[rev-vdW-DF2] reaction Mo((CH3)3CN)2N* → Mo((CH3)3CN)N* + (CH3)3CN* on Mo/N-terminated β-Mo2N(001) (remark: the saddle has no imaginary mode on a rigid slab; the program warned about an electronic state): stretched Mo-N bond length in the TS geometry (bond breaking) = 2.76 Å, Bader charge on the adsorbate in the transition state (net) = -1.70 e, zero-point vibrational energy correction to the forward reaction barrier = -0.04 eV
[DD-PBE0] Cl_O in low-density a-InGaZnO4 (4.75 g/cm³), O site with d(O–Ga) = 1.83 Å, d(O–Zn) = 2.00 Å, d(O–In) = 2.06 Å in the defect-free cell (remark: a learned potential made the glass; not checked against measurements; one site in one model; the ion has left its site, so it's more like an interstitial near a neutral vacancy): (+/-) transition level below the conduction band = 0.32 eV